Simulation summary

[LC-ωPBE-D3(BJ)/SMD//B3LYP-D4] aq. HO2⁻ oxidation of Ge(SiH3)(OH)2-SiH3 (Ge-Si bond, cluster model for SiGe), 2 extra explicit H2O, [etchant] = 1 M, multistep oxidation pathway (remark: this method missed its lab check; another path, with a much lower barrier, may be taken instead; ωB97M-V's barriers for Ge and SiGe are far above those from measured etch rates): ΔG‡ at 25 °C (maximum rise in G from the reactants or any prior minimum) = 62.9 kJ/mol, log10(k_Eyring/s⁻¹) per bond at 25 °C with 1 mol/L etchant = 1.8
[r2SCAN-D4/SMD//B3LYP-D4] the aqueous cleavage of the Si-Si bond of SiH(SiH3)F-SiH3 (a cluster model of silicon) by water, 3 further explicit waters, in pure water, an alternative to the lowest path found, associative path (remark: this method missed its lab check): ΔG‡ at 25 °C (maximum rise in G from the reactants or any prior minimum) = 91.8 kJ/mol
[LC-ωPBE-D3(BJ)/SMD//B3LYP-D4] In-As bond breaking by H2SO4(aq) in InAs modeled as an In(OH)2(H2O)-AsH2 cluster, via initial addition of the incoming ligand to the metal, 1 M etchant as a preformed complex, 3 added explicit waters (remark: this method missed its lab check; the metal has fewer neighbors than in many solids, so may react far more easily than its film; the metal may hold too few waters; ωB97M-V's barriers on metals are below measured ones): ΔG‡ at 25 °C (maximum rise in G from the reactants or any prior minimum) = 76.6 kJ/mol, base-10 logarithm of the per-bond Eyring rate in s⁻¹ at 25 °C and a pre-associated etchant concentration of 1 mol L⁻¹ = -0.6
[ωB97M-V/C-PCM//B3LYP-D4] rupture of the Si–Si bond in SiH(SiH3)(OH)-SiH3 (a cluster representing silicon) by hydrolysis in aqueous medium with H3PO4 as promoter, 3 extra explicit H2O, [etchant] = 1 M, associative pathway (remark: this method missed its lab check): ΔG‡ at 25 °C (maximum rise in G from the reactants or any prior minimum) = 108.8 kJ/mol, log10(k_Eyring/s⁻¹) per bond at 25 °C with 1 mol/L etchant = -6.3
[ωB97M-V/SMD//B3LYP-D4] the aqueous cleavage of the Ge-H bond of GeH(SiH3)F-H (a cluster model of SiGe) by OH⁻, 3 further explicit waters, etchant at 1 mol/L, an alternative to the lowest path found, associative path (remark: this method missed its lab check; rough, as a constrained structure stands in for a saddle; ωB97M-V's barriers for Ge and SiGe are far above those from measured etch rates): ΔG‡ at 25 °C (maximum rise in G from the reactants or any prior minimum) = 106.1 kJ/mol
[r2SCAN-D4/SMD//B3LYP-D4] NH3-mediated hydrolytic cleavage of the Si–F bond of Si(OH)3-F in water, 3 extra explicit H2O, [etchant] = 1 M, associative pathway (remark: this method missed its lab check): ΔG‡ at 25 °C (maximum rise in G from the reactants or any prior minimum) = 31.1 kJ/mol, log10(k_Eyring/s⁻¹) per bond at 25 °C with 1 mol/L etchant = 7.4
[DLPNO-CCSD(T)/CBS//B3LYP-D4 plus ωB97M-V/SMD solvation] the aqueous cleavage of the Si-N bond of Si(NH2)F2-NH2 (a cluster model of silicon nitride) by OH⁻, 3 further explicit waters, etchant at 1 mol/L, associative path (remark: this method missed its lab check; ωB97M-V's Si-N barriers are far below those from measured etch rates): ΔG‡ at 25 °C (maximum rise in G from the reactants or any prior minimum) = 45.6 kJ/mol, log10(k_Eyring/s⁻¹) per bond at 25 °C with 1 mol/L etchant = 4.8
[ωB97M-V/SMD//B3LYP-D4] aqueous-phase Zn–O bond scission by HCl in the Zn(OH)(H2O)2–OZn(OH)(H2O)2 cluster model of In-, Ga-, Zn- or Sn-based oxides (IGZO, ITO, etc.), 3 additional H2O treated explicitly, pre-associated etchant at 1 mol dm⁻³, initial addition of the new group to the metal as an alternative to the lowest route found (remark: this method missed its lab check; rough, as a constrained structure stands in for a saddle; the metal has fewer neighbors than in many solids, so may react far more easily than its film; the metal may hold too few waters; ωB97M-V's barriers on metals are below measured ones; forms with a further bridge, which can be much lower, were left out): ΔG‡ at 25 °C (maximum rise in G from the reactants or any prior minimum) = 56.0 kJ/mol
[PBE0-D3(BJ)/SMD//B3LYP-D4] aqueous cleavage of the Si-O bond of Si(OH)3-OSiH3 (a cluster model of SiO2) by water (helped by NH4⁺), 3 additional explicit waters, etchant concentration 1 mol/L, associative mechanism, alternative to the lowest-energy path located (remark: this method missed its lab check): ΔG‡ at 25 °C (maximum rise in G from the reactants or any prior minimum) = 81.9 kJ/mol
[r2SCAN-D4/SMD//B3LYP-D4] aqueous cleavage of the Si-Si bond of Si(BH3⁻)(SiH3)(OH)-SiH3 (a cluster model of silicon with boron) by HF, 3 additional explicit waters, etchant concentration 1 mol/L, associative mechanism, alternative to the lowest-energy path located (remark: this method missed its lab check): ΔG‡ at 25 °C (maximum rise in G from the reactants or any prior minimum) = 99.2 kJ/mol
[ωB97M-V/C-PCM//B3LYP-D4] aqueous-phase Zn–O bond scission by HCl in the Zn(OH)(H2O)2–OSn(OH)3 cluster model of In-, Ga-, Zn- or Sn-based oxides (IGZO, ITO, etc.), via initial addition of the incoming ligand to the metal, 1 M etchant as a preformed complex, 3 added explicit waters (remark: this method missed its lab check; the metal has fewer neighbors than in many solids, so may react far more easily than its film; the metal may hold too few waters; ωB97M-V's barriers on metals are below measured ones; forms with a further bridge, which can be much lower, were left out): ΔG‡ at 25 °C (maximum rise in G from the reactants or any prior minimum) = 23.5 kJ/mol, base-10 logarithm of the per-bond Eyring rate in s⁻¹ at 25 °C and a pre-associated etchant concentration of 1 mol L⁻¹ = 8.7
[PBE0-D3(BJ)/SMD//B3LYP-D4] Si–N bond scission in aqueous Si(CH3)(NH2)2-NHSiH3, a molecular model of SiCN, by H2O with the aid of H3PO4, 3 additional explicit waters, etchant concentration 1 mol/L, associative mechanism, alternative to the lowest-energy path located (remark: this method missed its lab check; ωB97M-V's Si-N barriers are far below those from measured etch rates): ΔG‡ at 25 °C (maximum rise in G from the reactants or any prior minimum) = 50.3 kJ/mol
[ωB97M-V/C-PCM//B3LYP-D4] Si–O bond cleavage in Si(OSiH3)2F-OSiH3 (SiO2 cluster model) by HF with acetic acid in aqueous solution, reactants plus 3 explicit H2O, preformed etchant complex conc. 1 M, associative mechanism (remark: this method missed its lab check): ΔG‡ at 25 °C (maximum rise in G from the reactants or any prior minimum) = 58.2 kJ/mol, base-10 logarithm of the per-bond Eyring rate in s⁻¹ at 25 °C and a pre-associated etchant concentration of 1 mol L⁻¹ = 2.6
[ωB97M-V/SMD//B3LYP-D4] the aqueous cleavage of the Ti-O bond of Ti(OH)2F-OTi(OH)3 (a cluster model of TiO2) by HF with H3O⁺, 3 further explicit waters, etchant at 1 mol/L, its parts already together, a path on which the metal first binds the new group (remark: this method missed its lab check; the metal has fewer neighbors than in many solids, so may react far more easily than its film; the metal may hold too few waters; ωB97M-V's barriers on metals are below measured ones; forms with a further bridge, which can be much lower, were left out): ΔG‡ at 25 °C (maximum rise in G from the reactants or any prior minimum) = 62.3 kJ/mol, base-10 logarithm of the per-bond Eyring rate in s⁻¹ at 25 °C and a pre-associated etchant concentration of 1 mol L⁻¹ = 1.9
[LC-ωPBE-D3(BJ)/SMD//B3LYP-D4] Si–O bond cleavage in Si(OH)2F-OSiH3 (SiO2 cluster model) by two HF molecules in aqueous solution, reactants plus 3 explicit H2O, preformed etchant complex conc. 1 M, associative mechanism (remark: this method missed its lab check): ΔG‡ at 25 °C (maximum rise in G from the reactants or any prior minimum) = 52.2 kJ/mol, base-10 logarithm of the per-bond Eyring rate in s⁻¹ at 25 °C and a pre-associated etchant concentration of 1 mol L⁻¹ = 3.6
[r2SCAN-D4/SMD//B3LYP-D4] the aqueous oxidation of the Si-H bond of Si(SiH3)(NH2)(OH)-H (a cluster model of silicon with nitrogen) by peracetic acid, 3 further explicit waters, etchant at 1 mol/L, multistep oxidation (remark: this method missed its lab check; probably overstates the barrier, as another protonated group would leave first): ΔG‡ at 25 °C (maximum rise in G from the reactants or any prior minimum) = 28.2 kJ/mol, log10(k_Eyring/s⁻¹) per bond at 25 °C with 1 mol/L etchant = 7.8